Computed values

- Y₂BiN (C2/c, no. 15): a learned potential, on a structure that the potential relaxed and DFT didn't MLIP-relaxed volume (no DFT relaxation) 25.31 Å^3/atom, formation energy from a machine-learning potential on its own relaxed structure without DFT relaxation -1.300 eV/atom, machine-learned force field energy above the hull of competing phases (MLFF-optimised geometry, not optimised by DFT) 202 meV per atom
- Ti₂BC (P2₁/m, no. 11): a learned potential, on a structure that the potential relaxed and DFT didn't MLIP-relaxed volume (no DFT relaxation) 10.63 Å^3/atom, formation energy from a machine-learning potential on its own relaxed structure without DFT relaxation -0.865 eV/atom, machine-learned force field energy above the hull of competing phases (MLFF-optimised geometry, not optimised by DFT) 43 meV per atom
- Pd₂ZnTl (P4/mmm, no. 123): a learned potential, on a structure that the potential relaxed and DFT didn't MLIP-relaxed volume (no DFT relaxation) 15.92 Å^3/atom, formation energy from a machine-learning potential on its own relaxed structure without DFT relaxation -0.416 eV/atom, machine-learned force field energy above the hull of competing phases (MLFF-optimised geometry, not optimised by DFT) 57 meV per atom
- Sc₄Hf₄C₉ (P2/m, no. 10): a learned potential, on a structure that the potential relaxed and DFT didn't MLIP-relaxed volume (no DFT relaxation) 13.11 Å^3/atom, formation energy from a machine-learning potential on its own relaxed structure without DFT relaxation -0.697 eV/atom, machine-learned force field energy above the hull of competing phases (MLFF-optimised geometry, not optimised by DFT) 114 meV per atom
- TlCa₂N₂ (I4/mmm, no. 139): a learned potential, on a structure that the potential relaxed and DFT didn't MLIP-relaxed volume (no DFT relaxation) 16.98 Å^3/atom, formation energy from a machine-learning potential on its own relaxed structure without DFT relaxation -0.454 eV/atom, machine-learned force field energy above the hull of competing phases (MLFF-optimised geometry, not optimised by DFT) 143 meV per atom
- AuNb₃N₄ (R3̄m, no. 166): a learned potential, on a structure that the potential relaxed and DFT didn't MLIP-relaxed volume (no DFT relaxation) 11.62 Å^3/atom, formation energy from a machine-learning potential on its own relaxed structure without DFT relaxation -0.697 eV/atom, machine-learned force field energy above the hull of competing phases (MLFF-optimised geometry, not optimised by DFT) 286 meV per atom
- V₂F₉ (Pc, no. 7): a learned potential, on a structure that the potential relaxed and DFT didn't MLIP-relaxed volume (no DFT relaxation) 13.68 Å^3/atom, formation energy from a machine-learning potential on its own relaxed structure without DFT relaxation -2.678 eV/atom, machine-learned force field energy above the hull of competing phases (MLFF-optimised geometry, not optimised by DFT) 50 meV per atom
- HfTa4Sb4 (I4/m): a learned potential, on a structure that the potential relaxed and DFT didn't MLIP-relaxed volume (no DFT relaxation) 21.07 Å^3/atom, formation energy from a machine-learning potential on its own relaxed structure without DFT relaxation -0.273 eV/atom, machine-learned force field energy above the hull of competing phases (MLFF-optimised geometry, not optimised by DFT) 89 meV per atom
- Cu3Ag4Al4 (I4/mmm): a learned potential, on a structure that the potential relaxed and DFT didn't MLIP-relaxed volume (no DFT relaxation) 14.63 Å^3/atom, formation energy from a machine-learning potential on its own relaxed structure without DFT relaxation -0.085 eV/atom, machine-learned force field energy above the hull of competing phases (MLFF-optimised geometry, not optimised by DFT) 52 meV per atom
- Sr₂Hf₆N₉ (P3̄1m, no. 162): a learned potential, on a structure that the potential relaxed and DFT didn't MLIP-relaxed volume (no DFT relaxation) 13.83 Å^3/atom, formation energy from a machine-learning potential on its own relaxed structure without DFT relaxation -1.716 eV/atom, machine-learned force field energy above the hull of competing phases (MLFF-optimised geometry, not optimised by DFT) 4 meV per atom
- Y₃Ir₈Sn₄ (P6₃mc, no. 186): a learned potential, on a structure that the potential relaxed and DFT didn't MLIP-relaxed volume (no DFT relaxation) 18.69 Å^3/atom, formation energy from a machine-learning potential on its own relaxed structure without DFT relaxation -0.410 eV/atom, machine-learned force field energy above the hull of competing phases (MLFF-optimised geometry, not optimised by DFT) 227 meV per atom
- Li₃In₁₁N₁₂ (Cm, no. 8): a learned potential, on a structure that the potential relaxed and DFT didn't MLIP-relaxed volume (no DFT relaxation) 14.17 Å^3/atom, formation energy from a machine-learning potential on its own relaxed structure without DFT relaxation -0.095 eV/atom, machine-learned force field energy above the hull of competing phases (MLFF-optimised geometry, not optimised by DFT) 31 meV per atom
- Ca₃Y₄O₉ (C2/c, no. 15): a learned potential, on a structure that the potential relaxed and DFT didn't MLIP-relaxed volume (no DFT relaxation) 14.80 Å^3/atom, formation energy from a machine-learning potential on its own relaxed structure without DFT relaxation -3.586 eV/atom, machine-learned force field energy above the hull of competing phases (MLFF-optimised geometry, not optimised by DFT) 145 meV per atom
- LiCa₂LaSeS₃ (Pnma, no. 62): a learned potential, on a structure that the potential relaxed and DFT didn't MLIP-relaxed volume (no DFT relaxation) 23.53 Å^3/atom, formation energy from a machine-learning potential on its own relaxed structure without DFT relaxation -2.233 eV/atom, machine-learned force field energy above the hull of competing phases (MLFF-optimised geometry, not optimised by DFT) 47 meV per atom
- Ca₇Cu₈PdO₁₆ (P4mm, no. 99): a learned potential, on a structure that the potential relaxed and DFT didn't MLIP-relaxed volume (no DFT relaxation) 11.98 Å^3/atom, formation energy from a machine-learning potential on its own relaxed structure without DFT relaxation -1.790 eV/atom, machine-learned force field energy above the hull of competing phases (MLFF-optimised geometry, not optimised by DFT) 83 meV per atom
- Mg₂Ti₅ReN₈ (Immm, no. 71): a learned potential, on a structure that the potential relaxed and DFT didn't MLIP-relaxed volume (no DFT relaxation) 9.46 Å^3/atom, formation energy from a machine-learning potential on its own relaxed structure without DFT relaxation -1.361 eV/atom, machine-learned force field energy above the hull of competing phases (MLFF-optimised geometry, not optimised by DFT) 42 meV per atom
- ZrH₂CO₅ (P2₁, no. 4): a learned potential, on a structure that the potential relaxed and DFT didn't MLIP-relaxed volume (no DFT relaxation) 8.32 Å^3/atom, formation energy from a machine-learning potential on its own relaxed structure without DFT relaxation -2.064 eV/atom, machine-learned force field energy above the hull of competing phases (MLFF-optimised geometry, not optimised by DFT) 71 meV per atom
- Zr₆N₂H (P3̄1m, no. 162): a learned potential, on a structure that the potential relaxed and DFT didn't MLIP-relaxed volume (no DFT relaxation) 16.05 Å^3/atom, formation energy from a machine-learning potential on its own relaxed structure without DFT relaxation -0.940 eV/atom, machine-learned force field energy above the hull of competing phases (MLFF-optimised geometry, not optimised by DFT) 61 meV per atom
- KCo₂Al₉ (P6/mmm, no. 191): a learned potential, on a structure that the potential relaxed and DFT didn't MLIP-relaxed volume (no DFT relaxation) 17.59 Å^3/atom, formation energy from a machine-learning potential on its own relaxed structure without DFT relaxation -0.295 eV/atom, machine-learned force field energy above the hull of competing phases (MLFF-optimised geometry, not optimised by DFT) -1 meV per atom
- Al₂TaSe₄ (P3̄m1, no. 164): a learned potential, on a structure that the potential relaxed and DFT didn't MLIP-relaxed volume (no DFT relaxation) 22.22 Å^3/atom, formation energy from a machine-learning potential on its own relaxed structure without DFT relaxation -0.770 eV/atom, machine-learned force field energy above the hull of competing phases (MLFF-optimised geometry, not optimised by DFT) 219 meV per atom
- AuSbTe (Pnma, no. 62): a learned potential, on a structure that the potential relaxed and DFT didn't MLIP-relaxed volume (no DFT relaxation) 26.66 Å^3/atom, formation energy from a machine-learning potential on its own relaxed structure without DFT relaxation -0.036 eV/atom, machine-learned force field energy above the hull of competing phases (MLFF-optimised geometry, not optimised by DFT) 53 meV per atom
- Hf2GeTe2 (R-3m): a learned potential, on a structure that the potential relaxed and DFT didn't MLIP-relaxed volume (no DFT relaxation) 25.18 Å^3/atom, formation energy from a machine-learning potential on its own relaxed structure without DFT relaxation -0.872 eV/atom, machine-learned force field energy above the hull of competing phases (MLFF-optimised geometry, not optimised by DFT) 31 meV per atom
- K2La2O3 (R-3m): a learned potential, on a structure that the potential relaxed and DFT didn't MLIP-relaxed volume (no DFT relaxation) 22.06 Å^3/atom, formation energy from a machine-learning potential on its own relaxed structure without DFT relaxation -2.439 eV/atom, machine-learned force field energy above the hull of competing phases (MLFF-optimised geometry, not optimised by DFT) 239 meV per atom
- ZrNbGe (P4/nmm, no. 129): a learned potential, on a structure that the potential relaxed and DFT didn't MLIP-relaxed volume (no DFT relaxation) 18.38 Å^3/atom, formation energy from a machine-learning potential on its own relaxed structure without DFT relaxation -0.737 eV/atom, machine-learned force field energy above the hull of competing phases (MLFF-optimised geometry, not optimised by DFT) 11 meV per atom